[HSE06] LaZn2GaAl, (100) film, about 10 Å thick ({100} on the underlying tetragonal axes), with In for the outermost Al: calculated bandgap energy = 0.00 eV